Si(100)-(2×1), with one NH2 and one H on each dimer, and every NH2 on the same side of the row, reaction N-H* + MgCp2 → N-Mg(C5H5)* + CpH (first ligand exchange), 1.18 nm² cell; RPBE//r2SCAN+rVV10 (remark: r2SCAN+rVV10 missed its lab check on barriers); Ea (from the adsorbed state) 0.69 eV; transition state energy ETS referenced to the non-interacting reactants 1.09 eV; back-reaction barrier from the surface-bound products 0.48 eV; overall Ea (max. rise from any state to a later state, incl. desorption) 1.09 eV
amorphous SiO2 with 4.1 OH/nm², reaction O-H* + WF6 → O-WF5* + HF, 1.45 nm² cell; ωB97M-V//r2SCAN+rVV10 (remark: r2SCAN+rVV10 missed its lab check on barriers; one patch of a glass that a learned potential made; the slab has a lower form); Ea from the adsorbed state 0.64 eV; ΔETS (vs. separated reactants) 0.09 eV
H-terminated Si(001)-(2×1), reaction SiHCl(g) + H* → SiH2Cl* (insertion in a surface bond) at a surface Ge atom next to Ge, 2.36 nm² cell; ωB97M-V//r2SCAN+rVV10 with a CCSD(T) cluster correction (remark: not checked against measurements; a lower path may exist); activation barrier from the adsorbed state 0.25 eV; relative energy of the transition state (zero = separated reactants) -0.45 eV; reverse barrier 2.07 eV
β-Si3N4 (0001) surface with NH2 and NH densities of 6.0 and 6.0 nm⁻², respectively, reaction N-H* + SiMe3(NEt2) → N-SiMe3* + HNEt2 (first ligand exchange), 1.50 nm² cell; ωB97M-V//r2SCAN+rVV10 (remark: r2SCAN+rVV10 missed its lab check on barriers; a higher saddle may lie on the way); activation barrier from the adsorbed state 1.85 eV; relative energy of the transition state (zero = separated reactants) 1.17 eV